First-principles data

HSE06 with spin-orbit coupling where it matters, at 300 K predicts that orthorhombic cadmium diphosphide has a valence-band DOS effective mass m$_d$* from HSE06 of 1.06 m_0. HSE06 with spin-orbit coupling where it matters, at 300 K predicts that Ca4P2O (I4/mmm) has a valence-band DOS effective mass m$_d$* from HSE06 of 0.98 m_0. HSE06 with spin-orbit coupling where it matters, at 300 K predicts that chalcopyrite ZnSnP2 (I-42d) has a valence-band DOS effective mass m$_d$* from HSE06 of 0.75 m_0. HSE06 with spin-orbit coupling where it matters, at 300 K gives Ca2 Cu2 Hf1 S5 (No. 12) a valence-band DOS effective mass m$_d$* from HSE06 of 0.96 m_0. HSE06 with spin-orbit coupling where it matters, at 300 K gives magnesium germanium diarsenide (MgGeAs$_2$) (No. 122) a valence-band DOS effective mass m$_d$* from HSE06 of 0.31 m_0. HSE06 with spin-orbit coupling where it matters, at 300 K gives Bi2In4S9 (P21/m) a valence-band DOS effective mass m$_d$* from HSE06 of 3.00 m_0. HSE06 with spin-orbit coupling where it matters, at 300 K gives SrB2S4 (P21/c) a valence-band DOS effective mass m$_d$* from HSE06 of 3.00 m_0. HSE06 with spin-orbit coupling where it matters, at 300 K predicts that Ga2 Ge1 S1 (No. 122) has a valence-band DOS effective mass m$_d$* from HSE06 of 1.52 m_0. HSE06 with spin-orbit coupling where it matters, at 300 K predicts that Al1 Ge1 Te1 (No. 166) (carriers: holes) has a valence-band DOS effective mass m$_d$* from HSE06 of 0.41 m_0. HSE06 with spin-orbit coupling where it matters, at 300 K predicts that Ba1 Be2 N2 (No. 140) has a valence-band DOS effective mass m$_d$* from HSE06 of 9.56 m_0. HSE06 with spin-orbit coupling where it matters, at 300 K gives CdAl4Sb4S (R3m) a valence-band DOS effective mass m$_d$* from HSE06 of 0.43 m_0. HSE06 with spin-orbit coupling where it matters, at 300 K predicts that N2 Nb1 Sc1 (No. 194) has a valence-band DOS effective mass m$_d$* from HSE06 of 0.15 m_0.